{"compound": "Sn4PtBa", "space_group": "Cmcm, no. 63", "method": "r²SCAN", "ε2 at 0.5 eV excluding the intraband (Drude) term": 89, "ε2 at 0.75 eV excluding the intraband (Drude) term": 59, "ε2 at 1 eV excluding the intraband (Drude) term": 40, "ε2 at 1.25 eV excluding the intraband (Drude) term": 32, "ε2 at 1.5 eV excluding the intraband (Drude) term": 29, "ε2 at 2 eV excluding the intraband (Drude) term": 20}
{"compound": "ZnCo3Sc2", "space_group": "R-3m, no. 166", "method": "r²SCAN", "ε2 at 3 eV excluding the intraband (Drude) term": 15, "ε2 at 5 eV excluding the intraband (Drude) term": 7.3}
{"compound": "SrPt3Ge", "space_group": "P4/nmm", "method": "r²SCAN", "ε2 at 0.5 eV excluding the intraband (Drude) term": 40, "ε2 at 0.75 eV excluding the intraband (Drude) term": 41, "ε2 at 1 eV excluding the intraband (Drude) term": 37, "ε2 at 1.25 eV excluding the intraband (Drude) term": 30, "ε2 at 1.5 eV excluding the intraband (Drude) term": 32, "ε2 at 2 eV excluding the intraband (Drude) term": 26}
{"compound": "ReGa3", "space_group": "P42/mnm", "method": "r²SCAN", "ε2 at 0.5 eV excluding the intraband (Drude) term": 29, "ε2 at 0.75 eV excluding the intraband (Drude) term": 11, "ε2 at 1 eV excluding the intraband (Drude) term": 3.1, "ε2 at 1.25 eV excluding the intraband (Drude) term": 5.2, "ε2 at 1.5 eV excluding the intraband (Drude) term": 12, "ε2 at 2 eV excluding the intraband (Drude) term": 8.4}
{"compound": "Ir2TaSc", "space_group": "Pm, no. 6", "method": "r²SCAN", "ε2 at 3 eV excluding the intraband (Drude) term": 17, "ε2 at 5 eV excluding the intraband (Drude) term": 14}
{"compound": "Sr3Ni4Cu4", "space_group": "I-43m", "method": "r²SCAN", "ε2 at 0.5 eV excluding the intraband (Drude) term": 27, "ε2 at 0.75 eV excluding the intraband (Drude) term": 60, "ε2 at 1 eV excluding the intraband (Drude) term": 64, "ε2 at 1.25 eV excluding the intraband (Drude) term": 45, "ε2 at 1.5 eV excluding the intraband (Drude) term": 24, "ε2 at 2 eV excluding the intraband (Drude) term": 16}
{"compound": "Al2Pd4Mg3", "space_group": "P-3m1, no. 164", "method": "r²SCAN", "ε2 at 0.5 eV excluding the intraband (Drude) term": 49, "ε2 at 0.75 eV excluding the intraband (Drude) term": 23, "ε2 at 1 eV excluding the intraband (Drude) term": 9.5, "ε2 at 1.25 eV excluding the intraband (Drude) term": 5.7, "ε2 at 1.5 eV excluding the intraband (Drude) term": 4.1, "ε2 at 2 eV excluding the intraband (Drude) term": 4.4}
{"compound": "RhPdSe4", "space_group": "P2/m, no. 10", "method": "r2SCAN+rVV10", "ε2 at 0.5 eV excluding the intraband (Drude) term": 27, "ε2 at 0.75 eV excluding the intraband (Drude) term": 38, "ε2 at 1 eV excluding the intraband (Drude) term": 44, "ε2 at 1.25 eV excluding the intraband (Drude) term": 30, "ε2 at 1.5 eV excluding the intraband (Drude) term": 24, "ε2 at 2 eV excluding the intraband (Drude) term": 25}
{"compound": "Ga4Ir3RhLa2", "space_group": "P-4m2, no. 115", "method": "r²SCAN", "ε2 at 0.5 eV excluding the intraband (Drude) term": 45, "ε2 at 0.75 eV excluding the intraband (Drude) term": 43, "ε2 at 1 eV excluding the intraband (Drude) term": 33, "ε2 at 1.25 eV excluding the intraband (Drude) term": 26, "ε2 at 1.5 eV excluding the intraband (Drude) term": 30, "ε2 at 2 eV excluding the intraband (Drude) term": 20}
{"compound": "CaCoGa6", "space_group": "P4/mmm", "method": "r²SCAN", "ε2 at 0.5 eV excluding the intraband (Drude) term": 80, "ε2 at 0.75 eV excluding the intraband (Drude) term": 49, "ε2 at 1 eV excluding the intraband (Drude) term": 41, "ε2 at 1.25 eV excluding the intraband (Drude) term": 19, "ε2 at 1.5 eV excluding the intraband (Drude) term": 14, "ε2 at 2 eV excluding the intraband (Drude) term": 26}
{"compound": "Al3PdHf3", "space_group": "Cmcm, no. 63", "method": "r²SCAN", "ε2 at 0.5 eV excluding the intraband (Drude) term": 48, "ε2 at 0.75 eV excluding the intraband (Drude) term": 36, "ε2 at 1 eV excluding the intraband (Drude) term": 28, "ε2 at 1.25 eV excluding the intraband (Drude) term": 29, "ε2 at 1.5 eV excluding the intraband (Drude) term": 24, "ε2 at 2 eV excluding the intraband (Drude) term": 15}
{"compound": "PtNiP", "space_group": "P21/m, no. 11", "method": "r²SCAN", "ε2 at 0.5 eV excluding the intraband (Drude) term": 57, "ε2 at 0.75 eV excluding the intraband (Drude) term": 50, "ε2 at 1 eV excluding the intraband (Drude) term": 30, "ε2 at 1.25 eV excluding the intraband (Drude) term": 25, "ε2 at 1.5 eV excluding the intraband (Drude) term": 20, "ε2 at 2 eV excluding the intraband (Drude) term": 15}